Task: estimate the DFT (r2SCAN) result for Sr₂Rh₄ZnAs₃ (space group #115).
Answer: enthalpy of formation -0.8 eV atom⁻¹

Q: What does DFT (r2SCAN) give for Ag3InSn2 (space group Cmcm)?
A: The enthalpy of formation is 0.1 eV atom⁻¹.

Q: What does r2SCAN+U give for Sr₂La₂MgMnO₈ (space group #25)?
A: The enthalpy of formation is -3.2 eV atom⁻¹.

Task: estimate the DFT (r2SCAN) result for Co₂IrSi (space group #216).
Answer: enthalpy of formation -0.3 eV atom⁻¹

Q: What does r2SCAN+rVV10 give for LiAgBa2Br6 (space group P21/c)?
A: The enthalpy of formation is -2.0 eV atom⁻¹.

Q: What does DFT (r2SCAN) give for TlInO₂ (space group #166)?
A: The enthalpy of formation is -1.3 eV atom⁻¹.

Q: What does r2SCAN+U give for CoCrGeO6 (space group P42nm)?
A: The enthalpy of formation is -1.6 eV atom⁻¹.

Q: What does DFT (r2SCAN) give for CoNiP (space group P4/nmm)?
A: The enthalpy of formation is -0.4 eV atom⁻¹.

Q: What does DFT (r2SCAN) give for CaNiZn (space group #62)?
A: The enthalpy of formation is -0.2 eV atom⁻¹.

Q: What does DFT (r2SCAN) give for YHfCu₂Ga₂ (space group #187)?
A: The enthalpy of formation is -0.5 eV atom⁻¹.

Task: estimate the DFT (r2SCAN) result for Sr₃Al₃N₅ (space group #2).
Answer: enthalpy of formation -1.3 eV atom⁻¹

Q: What does r2SCAN+U give for Sr2VO(AsO4)2 (space group Cc)?
A: The enthalpy of formation is -2.4 eV atom⁻¹.